| Formula | System | Functional | Hf(central)–O(leaving) Wiberg index | Intrinsic atomic orbital (IAO) charge on the Hf center [e] | IAO partial charge of the leaving oxygen atom [e] | WBI(Hf–F, forming) |
|---|---|---|---|---|---|---|
| first transition state for cleavage of the Hf–O bond in the HfO<sub>2</sub> cluster model HfF<sub>3</sub>-OHf(OH)<sub>3</sub> by HF<sub>2</sub>⁻ in aqueous solution | 3 further explicit waters, etchant at 1 mol/L, a path on which the metal first binds the new group; at this point: Hf-F forms and H transfer | ωB97M-V/SMD//B3LYP-D4 | 0.51 | 1.90 | -0.82 | 0.05 |